With HSE06 ΔSCF on r2SCAN+rVV10 geometries, we obtain for an I atom (in H2ISi; bonded to Si) of reacted SiH2I2 (split into H2ISi (on As) and I (on In)) on bare In0.5Ga0.5As(110) (coverage 0.69 per nm²) (remark: not checked against measurements; the alloy is an ordered stand-in; other products may be lower) an I 3d5/2 XPS chemical shift referenced to the I atom bonded to Si in the free SiH$_{2}$I$_{2}$ molecule of -1.35 eV.

Calculations on Mg on B's site next to Mg on B's site in BN in F-43m (in its lowest form at each charge) with DFT (r2SCAN) (remark: not checked against measurements) yield a P$_{min}$ (q = -1, E$_{F}$ at VBM), lowest principal value of the elastic dipole tensor P$_{ij}$ (P > 0 for expansion) of 36.3 eV, an elastic dipole tensor, middle principal component, q = -1, E$_{F}$ at VBM, positive if the defect expands the lattice of 55.9 eV and a largest principal value of the elastic dipole tensor in charge state -1 with the Fermi level at the VBM (positive for lattice expansion) of 56.7 eV.